Calculated properties

Ni₃₂B₂₃P (Pm) (spin-unpolarized) was studied in r2SCAN, where its energy of formation equals -0.29 eV per atom.
Within r2SCAN, Pu₅Ru₂Pt (I4/mcm) is found to have an energy of formation of -0.46 eV per atom.
Within r2SCANh, SrTe₂ (I4/mcm) is found to have an energy of formation of -1.38 eV per atom.
Sm₂As₄O₉ (P1̄) was studied in r2SCAN+rVV10, where its energy of formation equals -2.27 eV per atom.
La₂Au (Pnma) was studied in r2SCAN, where its energy of formation equals -0.63 eV per atom.
ScHf2N3 (P63/mmc) was studied in r2SCAN, where its energy of formation equals -1.95 eV per atom.
Rb₃ReN₃ (P2₁/c) was studied in r2SCAN, where its energy of formation equals -0.42 eV per atom.
Within r2SCAN, Ru₂Zn₂B (Cmcm) is found to have an energy of formation of -0.17 eV per atom.
BaWN₃ (P2₁/c) was studied in r2SCAN, where its energy of formation equals -0.79 eV per atom.
Sr2IrZn (R3m) was studied in r2SCAN+rVV10, where its energy of formation equals -0.30 eV per atom.
Within r2SCAN, Ba3Ga2O6 (Ccce) is found to have an energy of formation of -2.56 eV per atom.
DyFe5B2 (Immm) was studied in r2SCAN, where its energy of formation equals -0.23 eV per atom.